| Compound | Space group | System | Functional | Remark | Result |
|---|---|---|---|---|---|
| Ti_Ta in a-Ta$_4$N$_5$ | - | averaged over sites | RPBE on r2SCAN geometries | not checked against measurements; a learned potential made the glass; some hops don't start from their lowest state; sites were chosen for an easy hop of the host's atom | impurity–vacancy binding energy with a neighboring V_Ta (positive values mean attraction) -0.16 eV; barrier to jump into a neighbouring Ta vacancy 0.72 eV; ΔE$_a$ vs Ta self-diffusion, vacancy hop (barrier difference − binding) -0.26 eV |
| H scission step SiH$_3$OC(CH$_3$)(CHC(CH$_3$)(O))* → SiH$_2$OC(CH$_3$)(CHC(CH$_3$)(O))* + H* on the (111) facet of Ir | - | - | harmonic transition-state theory on RPBE//rev-vdW-DF2 | a lower, chelated state may have been missed; the barrier may be far too high, as the path may not begin at the reactant's lowest pose; it probably has a faster way to split; no saddle was found on the path; further bonds break past the saddle; the reactant is unbound in this method, so this means little | log10(k$_f$/s⁻¹) at 200 °C 13.0; log10(k$_f$/s⁻¹) at 300 °C 13.1; log10(k$_f$/s⁻¹) at 400 °C 13.1 |
| the reaction Ru(C2H4)* → Ru* + C2H4* on Ru(0001) | - | - | r2SCAN+rVV10//rev-vdW-DF2 | the same calculation in rev-vdW-DF2 missed its lab check | barrier height from the adsorbed reactant to the transition state 0.59 eV |
| CH$_3$OH* + F* → CH$_3$O* + HF* step on the (111) surface of Mo | - | - | harmonic transition-state theory on optB88-vdW//rev-vdW-DF2 | the same calculation in rev-vdW-DF2 missed its lab check on barriers; a lower minimum lies just before the saddle | 200 °C forward rate constant per site at unit coverages, log10(k/s⁻¹) 8.4; 300 °C forward rate constant per site at unit coverages, log10(k/s⁻¹) 9.1; 400 °C forward rate constant per site at unit coverages, log10(k/s⁻¹) 9.6 |
| a-HfO$_2$/a-InGaZn$_4$O$_7$ stack | - | O atom (bonded to 1 In at 2.08 Å and 2 Hf at 2.08 to 2.21 Å; 1.0 Å into the amorphous HfO2 from the interface) in a stack | HSE06 ΔSCF | atoms' shifts narrowly missed their lab check; one small model of the interface; includes this model's interface dipole | O 1s core-electron binding energy shift (ΔCEBE), with the a-InGaZn$_4$O$_7$ interior average set to zero -0.84 eV |
| a-InGaZnO (In:Ga:Zn = 1:1:4) | - | O atom (bonded to 3 Zn; 3.13 Å from the defect) at an O vacancy holding one H (charge -1; as H on metal; the missing O was bonded to 1 In, 1 Ga and 2 Zn; nearest metals Zn at 1.6 Å, In at 1.6 Å, Zn at 2.1 Å, Zn at 2.4 Å and Ga at 2.9 Å) | LAK on r2SCAN geometries | such values missed their lab check; a learned potential made the glass; it may ionize in a larger cell; metals trap two of the electrons, and in HSE06 such forms are almost never as stable as charge +1 | nuclear quadrupole coupling constant C_Q of ¹⁷O 3.03 MHz |
| 4H-carborundum | - | C monovacancy (V$_\text{C}$), C site with quasi-cubic stacking, spin magnetic moments of 1 μB in the +1 charge state and 0 μB in the 0 charge state, with the 0 state in a metastable atomic configuration | HISS | a lower electronic state was found; such values missed their lab check | E$_{em}$^vert (e⁻ capture, initial q = +1) 0.83 eV; Franck-Condon photoionization energy for electron release from charge 0 2.37 eV; vertical PL energy, valence band hole captured by the defect at q = 0 1.32 eV; Franck-Condon photoionization energy for hole release from charge +1 2.85 eV |
| the reaction cyclo[C(CH2CH3)(O)CHCCHCH]* + O* → cyclo[C(CH2CH3)(O)CCCHCH]* + OH* on Rh(211) | - | - | rev-vdW-DF2 | this method missed its lab check | E$_a$ relative to separately adsorbed reactants 0.96 eV |
| ordered Ga$_{0.125}$Al$_{0.875}$N | Cm | W on the Ga site (W$_\text{Ga}$), alloy with ordered site occupancies | r2SCAN | this charge state isn't settled | nearest-neighbour W–N distance, charge state 0 2.00 Å; W displacement from the ideal lattice site, charge state 0 0.18 Å |
| L12 YIn$_3$ | - | - | r2SCAN with spin–orbit coupling | not checked against measurements | specific Sharvin conductance, (001) plane 0.657 ×10¹⁵ S/m²; specific Sharvin conductance, (110) plane 0.657 ×10¹⁵ S/m²; specific Sharvin conductance, (111) plane 0.645 ×10¹⁵ S/m²; mean ballistic G/A, averaged over all planes 0.658 ×10¹⁵ S/m² |
| bare (110) face of tungsten | - | reaction Hf(MeCp)2Me(OMe) → C14H19HfO* + H* (by C-H scission; Hf(MeCp)2Me(OMe) = methoxo(methyl)bis(methylcyclopentadienyl)hafnium) at a full inhibitor layer of pyridine (bound by pyridine → C5H4N* + ½ H2; 4.7 per nm²), surface cell area 1.48 nm² | r2SCAN+rVV10 | not checked against measurements; a product has no bond to the surface, and might desorb; the inhibitors move aside, over an unknown barrier | reaction energy to the adsorbed products, relative to the separated reactants 0.31 eV |
| aqueous cleavage of the Si-Ge bond of Si(OSiH3)(GeH3)2-GeH3 (a cluster model of SiGe under its native oxide) by water | - | direct mechanism in pure water, no adduct, 3 extra explicit H2O | LC-ωPBE-D3(BJ)/SMD//B3LYP-D4 | this method missed its lab check | ΔG$_{RC}$ relative to isolated reactants (T = 25 °C) 24.5 kJ mol⁻¹; TS1 Gibbs energy at 25 °C referenced to the separated reactants (silicon–oxygen bond formation, silicon–germanium bond cleavage and hydrogen transfer) 94.0 kJ mol⁻¹; ΔG of the intermediate vs. separated reactants (bond broken, new group bound to the center, 25 °C) 82.9 kJ mol⁻¹; Gibbs free energy of TS2 (2 H transfers) relative to the separated reactants at 25 °C 83.5 kJ mol⁻¹; relative Gibbs energy of the post-reaction complex (25 °C, separated reactants as zero) -56.0 kJ mol⁻¹ |